First-principles data

r²SCAN+rVV10 run on OH-terminated α-cristobalite SiO2(101) with 4.9 OH nm⁻² as single silanols, reaction O-Ta(NMe2)4* + H2 → O-TaH(NMe2)3* + HNMe2 (co-reactant's ligand exchange; following O-H* + Ta(NMe2)5 → O-Ta(NMe2)4* + HNMe2; the grafted Ta is bonded to one O of the surface), 1.63 nm² cell finished: length of the new Ta-H bond in the product = 1.82 Å